DFT results

formula, symmetry, method, result
Sr3Ga2, C2/c, r²SCAN, unscreened plasma frequency 2.15 eV; rms Fermi velocity ⟨v_F²⟩^(1/2) 2.96 ×10⁵ m/s; product of resistivity and mean free path 34.5 ×10⁻¹⁶ Ω m²; min. plasma freq. 2.01 eV; largest principal plasma frequency 2.27 eV; best-axis ρλ 32.0 ×10⁻¹⁶ Ω m²
Ti5NbFe6, "Immm, No. 71", r²SCAN, unscreened plasma frequency 4.72 eV; rms Fermi velocity ⟨v_F²⟩^(1/2) 4.54 ×10⁵ m/s; product of resistivity and mean free path 10.5 ×10⁻¹⁶ Ω m²; min. plasma freq. 4.48 eV; largest principal plasma frequency 5.10 eV; best-axis ρλ 9.26 ×10⁻¹⁶ Ω m²
V3Te4Se2, "C2/m, No. 12", r2SCAN+rVV10, unscreened plasma frequency 2.37 eV; rms Fermi velocity ⟨v_F²⟩^(1/2) 3.99 ×10⁵ m/s; product of resistivity and mean free path 38.4 ×10⁻¹⁶ Ω m²; min. plasma freq. 1.18 eV; largest principal plasma frequency 3.05 eV; best-axis ρλ 24.2 ×10⁻¹⁶ Ω m²
Y6Bi3As2Te, "C2/m, No. 12", r2SCAN+rVV10, unscreened plasma frequency 2.91 eV; rms Fermi velocity ⟨v_F²⟩^(1/2) 6.81 ×10⁵ m/s; product of resistivity and mean free path 40.5 ×10⁻¹⁶ Ω m²; min. plasma freq. 2.60 eV; largest principal plasma frequency 3.14 eV; best-axis ρλ 35.3 ×10⁻¹⁶ Ω m²
CaAu8Bi3, "R3m, No. 160", r²SCAN, unscreened plasma frequency 2.53 eV; rms Fermi velocity ⟨v_F²⟩^(1/2) 4.70 ×10⁵ m/s; product of resistivity and mean free path 38.0 ×10⁻¹⁶ Ω m²; min. plasma freq. 2.45 eV; largest principal plasma frequency 2.69 eV; best-axis ρλ 37.3 ×10⁻¹⁶ Ω m²
LaSc2Ga6, P6/mmm, r²SCAN, unscreened plasma frequency 3.98 eV; rms Fermi velocity ⟨v_F²⟩^(1/2) 5.36 ×10⁵ m/s; product of resistivity and mean free path 17.5 ×10⁻¹⁶ Ω m²; min. plasma freq. 3.56 eV; largest principal plasma frequency 4.18 eV; best-axis ρλ 16.6 ×10⁻¹⁶ Ω m²
ScNi, "Pnma, No. 62", r²SCAN, unscreened plasma frequency 3.74 eV; rms Fermi velocity ⟨v_F²⟩^(1/2) 3.52 ×10⁵ m/s; product of resistivity and mean free path 12.9 ×10⁻¹⁶ Ω m²; min. plasma freq. 2.94 eV; largest principal plasma frequency 4.27 eV; best-axis ρλ 10.5 ×10⁻¹⁶ Ω m²
Mn2Pd5Pt2, P-1, r²SCAN, unscreened plasma frequency 3.43 eV; rms Fermi velocity ⟨v_F²⟩^(1/2) 2.85 ×10⁵ m/s; product of resistivity and mean free path 14.2 ×10⁻¹⁶ Ω m²; min. plasma freq. 2.98 eV; largest principal plasma frequency 3.89 eV; best-axis ρλ 11.8 ×10⁻¹⁶ Ω m²
MgAg7In4, P-1, r²SCAN, unscreened plasma frequency 5.24 eV; rms Fermi velocity ⟨v_F²⟩^(1/2) 9.50 ×10⁵ m/s; product of resistivity and mean free path 18.4 ×10⁻¹⁶ Ω m²; min. plasma freq. 4.91 eV; largest principal plasma frequency 5.79 eV; best-axis ρλ 15.6 ×10⁻¹⁶ Ω m²
FeIrAl2, P4/mmm, r²SCAN, unscreened plasma frequency 3.07 eV; rms Fermi velocity ⟨v_F²⟩^(1/2) 5.65 ×10⁵ m/s; product of resistivity and mean free path 31.2 ×10⁻¹⁶ Ω m²; min. plasma freq. 2.81 eV; largest principal plasma frequency 3.53 eV; best-axis ρλ 25.2 ×10⁻¹⁶ Ω m²
YScAg4, P4/mmm, r²SCAN, unscreened plasma frequency 4.22 eV; rms Fermi velocity ⟨v_F²⟩^(1/2) 5.83 ×10⁵ m/s; product of resistivity and mean free path 17.3 ×10⁻¹⁶ Ω m²; min. plasma freq. 3.67 eV; largest principal plasma frequency 4.48 eV; best-axis ρλ 15.9 ×10⁻¹⁶ Ω m²
Y6Ni2Cu, "Immm, No. 71", r²SCAN, unscreened plasma frequency 1.66 eV; rms Fermi velocity ⟨v_F²⟩^(1/2) 1.75 ×10⁵ m/s; product of resistivity and mean free path 34.9 ×10⁻¹⁶ Ω m²; min. plasma freq. 1.20 eV; largest principal plasma frequency 1.87 eV; best-axis ρλ 28.6 ×10⁻¹⁶ Ω m²
ScNiCu4, "F-43m, No. 216", r²SCAN, unscreened plasma frequency 4.50 eV; rms Fermi velocity ⟨v_F²⟩^(1/2) 3.49 ×10⁵ m/s; product of resistivity and mean free path 10.2 ×10⁻¹⁶ Ω m²
Li2PdCl5, "Cmcm, No. 63", r2SCAN+rVV10, unscreened plasma frequency 2.53 eV; rms Fermi velocity ⟨v_F²⟩^(1/2) 8.57 ×10⁵ m/s; product of resistivity and mean free path 65.8 ×10⁻¹⁶ Ω m²; min. plasma freq. 0.13 eV; largest principal plasma frequency 4.36 eV; best-axis ρλ 22.1 ×10⁻¹⁶ Ω m²
Sr3In, P4/mmm, r²SCAN, unscreened plasma frequency 3.32 eV; rms Fermi velocity ⟨v_F²⟩^(1/2) 5.29 ×10⁵ m/s; product of resistivity and mean free path 24.9 ×10⁻¹⁶ Ω m²; min. plasma freq. 3.28 eV; largest principal plasma frequency 3.41 eV; best-axis ρλ 22.3 ×10⁻¹⁶ Ω m²
CaAg2Ga, "R-3m, No. 166", r²SCAN, unscreened plasma frequency 6.06 eV; rms Fermi velocity ⟨v_F²⟩^(1/2) 9.17 ×10⁵ m/s; product of resistivity and mean free path 13.0 ×10⁻¹⁶ Ω m²; min. plasma freq. 4.84 eV; largest principal plasma frequency 6.58 eV; best-axis ρλ 11.6 ×10⁻¹⁶ Ω m²
La2Ni3AgSi4, "P-4m2, No. 115", r²SCAN, unscreened plasma frequency 4.45 eV; rms Fermi velocity ⟨v_F²⟩^(1/2) 5.42 ×10⁵ m/s; product of resistivity and mean free path 13.6 ×10⁻¹⁶ Ω m²; min. plasma freq. 3.42 eV; largest principal plasma frequency 4.89 eV; best-axis ρλ 11.3 ×10⁻¹⁶ Ω m²
CsNiPu2Se4, "Cmcm, No. 63", r2SCAN+rVV10, unscreened plasma frequency 0.88 eV; rms Fermi velocity ⟨v_F²⟩^(1/2) 1.51 ×10⁵ m/s; product of resistivity and mean free path 106 ×10⁻¹⁶ Ω m²; min. plasma freq. 0.52 eV; largest principal plasma frequency 1.06 eV; best-axis ρλ 65.8 ×10⁻¹⁶ Ω m²
CrRh9Ir2, "P4/mmm, No. 123", r²SCAN, unscreened plasma frequency 6.93 eV; rms Fermi velocity ⟨v_F²⟩^(1/2) 4.91 ×10⁵ m/s; product of resistivity and mean free path 5.40 ×10⁻¹⁶ Ω m²; min. plasma freq. 6.01 eV; largest principal plasma frequency 7.34 eV; best-axis ρλ 4.81 ×10⁻¹⁶ Ω m²
Sr2MgIr2, "Immm, No. 71", r²SCAN, unscreened plasma frequency 3.73 eV; rms Fermi velocity ⟨v_F²⟩^(1/2) 4.91 ×10⁵ m/s; product of resistivity and mean free path 19.0 ×10⁻¹⁶ Ω m²; min. plasma freq. 2.67 eV; largest principal plasma frequency 4.99 eV; best-axis ρλ 11.5 ×10⁻¹⁶ Ω m²
Mn4Zn5, "I4/mmm, No. 139", r²SCAN, unscreened plasma frequency 4.20 eV; rms Fermi velocity ⟨v_F²⟩^(1/2) 4.91 ×10⁵ m/s; product of resistivity and mean free path 14.4 ×10⁻¹⁶ Ω m²; min. plasma freq. 3.73 eV; largest principal plasma frequency 5.00 eV; best-axis ρλ 10.2 ×10⁻¹⁶ Ω m²
Ca2Sc3S6, "C2/m, No. 12", r²SCAN, unscreened plasma frequency 2.63 eV; rms Fermi velocity ⟨v_F²⟩^(1/2) 4.41 ×10⁵ m/s; product of resistivity and mean free path 32.2 ×10⁻¹⁶ Ω m²; min. plasma freq. 2.28 eV; largest principal plasma frequency 2.81 eV; best-axis ρλ 28.7 ×10⁻¹⁶ Ω m²
TaNb6Mo, "Cmmm, No. 65", r²SCAN, unscreened plasma frequency 6.91 eV; rms Fermi velocity ⟨v_F²⟩^(1/2) 5.29 ×10⁵ m/s; product of resistivity and mean free path 5.88 ×10⁻¹⁶ Ω m²; min. plasma freq. 6.09 eV; largest principal plasma frequency 7.92 eV; best-axis ρλ 4.57 ×10⁻¹⁶ Ω m²
BaIr2Al2, P4/nmm, r²SCAN, unscreened plasma frequency 3.68 eV; rms Fermi velocity ⟨v_F²⟩^(1/2) 4.92 ×10⁵ m/s; product of resistivity and mean free path 19.5 ×10⁻¹⁶ Ω m²; min. plasma freq. 2.64 eV; largest principal plasma frequency 4.10 eV; best-axis ρλ 15.8 ×10⁻¹⁶ Ω m²